| Crystal | Space group | Theory | Remark | Result | expt. |
|---|---|---|---|---|---|
| fluorite-type Sn2Pt | Fm-3m, No. 225 | phonons alone in PBEsol, at 300 K | - | mean free path of electrons at 300 K 13.4 nm | - |
| Ni2La2Te | P-6m2, No. 187 | DFT-PBEsol | - | resistivity at 300 K 112 μΩ cm | - |
| Sn2BaLi | Cmcm, No. 63 | DFT-PBEsol | - | phonon-limited resistivity at 300 K along the best direction 52.95 μΩ cm; ratio of the highest to the lowest resistivity by direction 6.81; phonon-limited resistivity at 77 K by Ziman's formula 18.32 μΩ cm; rise of the phonon-limited resistivity with temperature at 300 K 0.34 % per K; Drude lifetime of the electrons at 300 K 3.6 fs; plasma energy in PBEsol 4.15 eV | - |
| CoP2 | P21/c, No. 14 | r2SCAN, from the elastic constants | - | longitudinal sound speed of a polycrystal 8.33 km/s; shear sound speed of a polycrystal 5.16 km/s; Debye temperature from the elastic constants 714 K | - |
| PbF2 | P-62c, No. 190 | DFT (r2SCAN) | - | density 8.49 g/cm³; energy above competing phases 5 meV/atom; cohesive energy 4.08 eV/atom | PbF2 (phase not stated): density = 8.24 g/cm³ (298 K), cohesive energy = 3.51 eV per atom (heats of formation) |
| Au3Rb2SiAs | R3m, No. 160 | r2SCAN+rVV10 | - | density 7.40 g/cm³; cohesive energy 3.35 eV/atom; states at Fermi level 0.07 per eV per atom | - |
| CsLi2Cl3 | I4/mmm | r2SCAN+rVV10 | - | volume 24 Å³ per atom | - |
| TiOF2 | P3121, No. 152 | DFT (r2SCAN) | without LO-TO splitting | highest zone-center phonon frequency 933 cm⁻¹ | - |
| RuNb4Sb4 | I4/m, No. 87 | DFT-PBEsol | - | density 8.61 g/cm³; states at Fermi level 0.68 per eV per atom | - |
| NH4OF5 | Fmm2 | rev-vdW-DF2 | - | theoretical least direct gap 2.97 eV | - |
| ZnBN | P-6m2, No. 187 | r2SCAN+rVV10 | - | formation energy -0.8 eV per atom | - |
| Cu2TlSe2 | I4/mmm, No. 139 | r2SCAN+rVV10 | - | theoretical band gap 0.0 eV | - |
| Zn2CaAsP | Pnma, No. 62 | DFT (r2SCAN) | - | density-of-states mass of the electrons 0.63 mₑ; electron mass in the lightest direction 0.33 mₑ; electron mass in the heaviest direction 0.38 mₑ; electrons' distance to the next band at their edge 0.00 eV; density-of-states mass of the holes 0.81 mₑ; hole mass in the lightest direction 0.16 mₑ | - |
| V2BaO6 | C2/m, No. 12 | r2SCAN+rVV10 | - | theoretical band gap 2.7 eV | - |
| Cs2Cd2IBr5 | I422 | r2SCAN+rVV10 | - | formation energy -1.4 eV per atom | - |
| TlF | P4/nmm, No. 129 | r2SCAN+rVV10 | - | density 9.12 g/cm³; energy above competing phases -237 meV/atom; cohesive energy 3.51 eV/atom | TlF (Pbcm): density = 8.23 g/cm³ (277 K), cohesive energy = 582 kJ/mol (heats of formation) |